First-principles data

| compound | case | functional | remark | bulk energy difference ΔE, parent phase minus monoclinic (P21/c) phase [meV per cation] |
|---|---|---|---|---|
| free-standing HfO₂ slab (parent phase: tetragonal P42/nmc, orientation: (100), cation layers: 4) | indexed on a 3.6 × 3.6 × 5.2 Å cell, bare | r²SCAN+rVV10 | not checked against measurements | 127.8 |